DFT results

We ran r2SCAN with HSE06 band edges on an interstitial H atom in tetragonal Zn2OS (I-42d) and found that its transition level above valence band (+1/0) is 2.53 eV and its transition level below conduction band (+1/0) is 0.03 eV.
When vanadium substituting for Zn in orthorhombic CsTmZnTe3 (Cmcm) is calculated with DD-RSH-CAM (remark: 4f levels left out), the transition level above valence band (+1/0) is 0.38 eV, the transition level below conduction band (+1/0) is 2.08 eV, the transition level above valence band (0/-1) is 2.25 eV and the transition level below conduction band (0/-1) is 0.21 eV.
We ran DD-RSH-CAM on Li substituting for Ca in monoclinic Ca6Sb2AsP (P21/c) (site 4e at 0.37 0.05 0.25) (remark: further charges may be stable) and found that its transition level above valence band (0/-1) is 0.31 eV and its transition level below conduction band (0/-1) is 1.57 eV.
When Nb substituting for Hf in orthorhombic Ca2HfO4 (Pbam) is calculated with r2SCAN with HSE06 band edges, the transition level above valence band (+1/0) is 3.94 eV, the transition level below conduction band (+1/0) is 1.52 eV and the transition level below conduction band (0/-1) is 0.54 eV.
We ran DFT (r2SCAN) on interstitial Pt in amorphous La2Si2O7 (mean over sites) (remark: the same calculation in HSE06 failed its lab check; a learned potential made the glass) and found that its transition level above valence band (+4/+3) is 0.20 eV and its transition level above valence band (+4/+2) is 0.20 eV.
When Si substituting for Zr in monoclinic ZrO2 is calculated with r2SCAN with HSE06 band edges (remark: further charges may be stable), the transition level above valence band (+4/+2) is 0.66 eV and the transition level below conduction band (+4/+2) is 4.55 eV.
When Nb substituting for Zr in tetragonal Zr3SiO8 (I-42m) (site 4d at 0 0.5 0.25) is calculated with r2SCAN with HSE06 band edges, the transition level above valence band (+1/0) is 4.06 eV, the transition level below conduction band (+1/0) is 1.59 eV and the transition level below conduction band (0/-1) is 1.08 eV.
We ran r2SCAN with HSE06 band edges on Nb on Zr's site in Lu4Zr3O12 (P1) (site 1a at 0.39 0.69 0.86) and found that its transition level above valence band (+1/0) is 4.17 eV, its transition level below conduction band (+1/0) is 1.78 eV, its transition level above valence band (0/-1) is 5.00 eV, its transition level below conduction band (0/-1) is 0.96 eV, its transition level above valence band (-1/-2) is 5.30 eV and its transition level below conduction band (-1/-2) is 0.66 eV.
When Si on V's site in Ba3(VO)2(PO4)4 (P-1) is calculated with r2SCAN with HSE06 band edges, the transition level above valence band (+1/0) is 0.97 eV.
When Sn substituting for As in monoclinic GeSi2As3 (C2/m) (site 4i at 0.34 0 0.95) is calculated with hybrid DFT (HSE06), the transition level above valence band (0/-1) is 0.06 eV and the transition level below conduction band (0/-1) is 1.19 eV.
We ran hybrid DFT (HSE06) on F substituting for Te in rhombohedral PbSnTe2 (R3m) (site 3a at 0 0 0.77) and found that its transition level above valence band (+1/-1) is 0.31 eV and its transition level below conduction band (+1/-1) is 0.22 eV.
When antisite Sn on the Zn sublattice in stannite-type Cu2ZnSnS4 is calculated with hybrid DFT (HSE06) (remark: further charges may be stable), the transition level above valence band (+2/+1) is 0.49 eV, the transition level below conduction band (+2/+1) is 0.67 eV, the transition level above valence band (+1/0) is 0.64 eV and the transition level below conduction band (+1/0) is 0.51 eV.
When the complex formed by Ca substituting for La and an Al vacancy in rhombohedral LaAlO3 is calculated with PBE0 (remark: the host may rearrange around Ca_La–v_Al(0); a level of Ca_La–v_Al may be missing), the transition level above valence band (0/-4) is 1.82 eV.
We ran hybrid DFT (HSE06) on a native O interstitial in hexagonal Mg2Ti3O8 (P63mc) and found that its transition level above valence band (+4/+3) is 1.14 eV and its transition level below conduction band (+4/+3) is 3.25 eV.
When As substituting for Ge in monoclinic TlAlGeS3 (P21/m) is calculated with DD-RSH-CAM, the transition level above valence band (+1/-1) is 0.75 eV and the transition level below conduction band (+1/-1) is 0.46 eV.
When an O vacancy in cubic Ba4O3 (P-43m) is calculated with hybrid DFT (HSE06), the transition level above valence band (0/-1) is 0.37 eV and the transition level below conduction band (0/-1) is 0.08 eV.
When Se on Sb's site in Sb2TeSe2 (R3m) (site 3a at 0 0 0) is calculated with hybrid DFT (HSE06), the transition level above valence band (0/-1) is 0.16 eV and the transition level below conduction band (0/-1) is 0.49 eV.
We ran hybrid DFT (HSE06) on interstitial Ca in Ca5Si2N6 (C2/m) (remark: further charges may be stable) and found that its transition level above valence band (+1/0) is 3.25 eV and its transition level below conduction band (+1/0) is 0.47 eV.
When Ba substituting for Au in hexagonal CuAuGa2O4 (P-6m2) is calculated with r2SCAN with HSE06 band edges (remark: further charges may be stable), the transition level above valence band (+1/0) is 1.44 eV and the transition level below conduction band (+1/0) is 0.05 eV.
We ran r2SCAN with HSE06 band edges on Fe substituting for Hf in tetragonal Ba2HfTiO6 (P4mm) and found that its transition level above valence band (+1/0) is 1.31 eV, its transition level above valence band (0/-1) is 1.38 eV and its transition level below conduction band (0/-1) is 2.68 eV.
When F substituting for Te in trigonal BiGeTe3 (P-31m) is calculated with hybrid DFT (HSE06), the transition level above valence band (+1/-1) is 0.37 eV and the transition level below conduction band (+1/-1) is 0.37 eV.
When Al substituting for Ti in anatase (TiO2) is calculated with r2SCAN with HSE06 band edges, the transition level above valence band (+3/+2) is 0.28 eV.
When Au substituting for Si in zinc-blende GeSi is calculated with hybrid DFT (HSE06) (remark: further charges may be stable), the transition level above valence band (+1/0) is 0.31 eV, the transition level below conduction band (+1/0) is 0.79 eV, the transition level above valence band (0/-1) is 0.58 eV and the transition level below conduction band (0/-1) is 0.52 eV.
We ran r2SCAN+rVV10 with HSE06 band edges on Eu substituting for Sn in ilmenite-type TiSnO3 and found that its transition level above valence band (+1/0) is 0.03 eV.
When interstitial Bi in CaBi2O4 (C2/c) is calculated with DD-RSH-CAM (remark: further charges may be stable), the transition level above valence band (+4/+3) is 0.93 eV, the transition level below conduction band (+4/+3) is 3.65 eV, the transition level above valence band (+3/+1) is 2.88 eV, the transition level below conduction band (+3/+1) is 1.70 eV, the transition level above valence band (+1/-1) is 3.09 eV and the transition level below conduction band (+1/-1) is 1.48 eV.
We ran hybrid DFT (HSE06) on Nd substituting for Cu in tetragonal Cu2MgGeTe4 (I-42m) (remark: further charges may be stable; 4f levels left out) and found that its transition level above valence band (+2/0) is 0.41 eV and its transition level below conduction band (+2/0) is 0.47 eV.
When antisite Ag on the Sn sublattice in tetragonal Ag2BeSnSe4 (I-4) is calculated with hybrid DFT (HSE06) (remark: further charges may be stable), the transition level above valence band (0/-1) is 0.48 eV, the transition level below conduction band (0/-1) is 0.95 eV, the transition level above valence band (-1/-2) is 0.90 eV and the transition level below conduction band (-1/-2) is 0.53 eV.
We ran hybrid DFT (HSE06) on a native N interstitial in zinc-blende InN (remark: further charges may be stable) and found that its transition level above valence band (+2/+1) is 0.36 eV and its transition level below conduction band (+2/+1) is 0.11 eV.
When a native Mg interstitial in calcium ferrite-type MgAl2O4 is calculated with hybrid DFT (HSE06) (remark: further charges may be stable), the transition level above valence band (+2/+1) is 5.34 eV, the transition level below conduction band (+2/+1) is 1.79 eV, the transition level above valence band (+1/0) is 5.85 eV and the transition level below conduction band (+1/0) is 1.28 eV.
We ran hybrid DFT (HSE06) on the complex formed by Al substituting for Si and Al substituting for Si in alpha-quartz SiO2 (P3221) and found that its transition level above valence band (0/-1) is 1.13 eV and its transition level below conduction band (0/-1) is 6.68 eV.
When F substituting for S in orthorhombic NaCuTiS3 (Pnma) (site 4c at 0.09 0.25 0.57) is calculated with r2SCAN with HSE06 band edges (remark: further charges may be stable), the transition level above valence band (+1/0) is 0.70 eV and the transition level below conduction band (+1/0) is 0.26 eV.
We ran hybrid DFT (HSE06) on a Se vacancy in tetragonal AgCuHgSiSe4 (I-4) and found that its transition level above valence band (+2/0) is 0.34 eV and its transition level below conduction band (+2/0) is 0.51 eV.